amorphous InGaZnO_x (In/Ga/Zn molar ratio 1/3/2), O atom (bonded to 2 In and 2 Ga; 3.36 Å from the defect) at interstitial H (charge -1; as H on metal; nearest metals Ga at 1.5 Å, Zn at 2.6 Å, Ga at 3.0 Å, Ga at 3.0 Å and Ga at 3.1 Å) by DFT-r2SCAN (remark: such values missed their lab check; a learned potential made the glass; usually not the lowest form at this charge) → quadrupole coupling C_Q of ¹⁷O -0.56 MHz, field-gradient asymmetry η 0.47